{"formula": "AlIrF6", "sg": "#148", "xc": "HSE06", "theoretical largest spacing between adjacent energy levels near the Fermi level [eV]": 4.461, "theoretical occupied-unoccupied gap [eV]": 4.461}